Simulation summary

a Si dangling bond (backed by two O and one Si) with added OH near the interface of SiO2 on Si0.75Ge0.25(110) strained to Si (1.4 Å into the a-SiO₂ from interface 1) was studied in r2SCAN meta-GGA (remark: one site in one model; shallow levels aren't counted; a lower structure may be missing), where its lowest-energy charge state over the entire Si₀.₇₅Ge₀.₂₅ bandgap equals 0.00 e.